Formula, Case, Theory, Effective coordination number of silver, "d_mean(Ag), bond length [Å]", Effective coordination number of hafnium, "d_mean(Hf), bond length [Å]", Effective coordination number of oxygen, "d_mean(O), bond length [Å]"
monoclinic (P21/c) HfO2 with Ag on 6.25% of the cation sites and compensating vacancies on 4.69% of the O sites, "stress-free, one quasi-random Hf30Ag2O61 cell", r2SCAN+rVV10, 3.5, 2.261, 6.5, 2.116, 3.3, 2.119